single Ni adatom on a monolayer of Ni adopting the in-plane lattice of Ru(0001) by PBEsol (remark: the added element's arrangement is assumed) → energy cost of moving from the fcc to the hcp hollow -0.292 eV